First-principles data

* amorphous InGaZnO4, Zn atom (bonded to 4 O; 2.99 Å from the defect) at an O vacancy (charge 0; the missing O was bonded to 1 In, 1 Ga and 1 Zn; nearest metals In at 1.4 Å, Ga at 1.6 Å, Zn at 2.3 Å, Zn at 2.8 Å and Zn at 3.0 Å): HSE06 on r²SCAN geometries (remark: such values missed their lab check; a learned potential made the glass) quadrupole coupling C_Q of ⁶⁷Zn 30.5 MHz
* a-InZnO (In:Zn = 1:3), Zn atom (bonded to 4 O; 3.63 Å from the defect) at an O vacancy holding two H (charge +2; as one H on metal and a hydroxyl; the missing O was bonded to 1 In and 3 Zn; nearest metals Zn at 2.0 Å, Zn at 2.3 Å, Zn at 2.4 Å, In at 2.4 Å and Zn at 3.2 Å): r²SCAN (remark: such values missed their lab check; a learned potential made the glass) quadrupole coupling C_Q of ⁶⁷Zn -17.4 MHz, field-gradient asymmetry η 0.87
* non-crystalline In–Ga–Zn oxide with [In]:[Ga]:[Zn] = 1:1:4, Zn atom (bonded to 4 O; 2.95 Å from the defect) at an O vacancy holding one H (charge +1; as H on metal; the missing O was bonded to 1 In, 1 Ga and 1 Zn; nearest metals In at 1.8 Å, Zn at 2.5 Å, Ga at 2.6 Å, In at 3.2 Å and Zn at 3.4 Å): HSE06 on r²SCAN geometries (remark: such values missed their lab check; a learned potential made the glass) quadrupole coupling C_Q of ⁶⁷Zn 26.4 MHz